First-principles data

PBE0-D3(BJ)//ωB97X-D3(BJ) gives the gas-phase dissociative electron attachment e⁻ + SnMe2Et → SnMeEt⁻ + CH3 (remark: not checked against measurements) a 0 K thermochemical limit for the reaction of 0.88 eV. r2SCAN-D4//ωB97X-D3(BJ) predicts that the ionizing collision of an electron with a free SiH2(OH) molecule producing SiH(OH) + H⁺ + 2e (remark: not checked against measurements) has a 0 K thermochemical limit for the reaction of 16.21 eV. PBE0-D3(BJ)//ωB97X-D3(BJ) predicts that the gas-phase dissociative electron attachment e⁻ + Si(nBu)F2 → SiF2⁻ + nBu (remark: not checked against measurements) has a 0 K thermochemical limit for the reaction of 1.33 eV. ωB97M-V//ωB97X-D3(BJ) gives the gas-phase dissociative ionization e⁻ + Rh(MeCp) → Rh⁺ + MeCp + 2 e⁻ (remark: not checked against measurements; unsure, as CCSD(T) disagrees; an atom's spin-orbit lowering may be too small) a 0 K thermochemical limit for the reaction of 10.30 eV.